First-principles data

Ta3Ru (space group Pm-3n, cubic) | PET-OMat-S (machine-learned potential) | volume 17.2 Å³/atom
Fe7Co2 (space group P-3m1) | optPBE-vdW | magnetic moment 2.33 μB/atom
Sb6WO12 (space group R-3, rhombohedral) | PET-OMat-S (machine-learned potential) | bulk modulus 13 GPa
V4FeO4 (space group I4/m, tetragonal) | r2SCAN | formation energy -1.47 eV/atom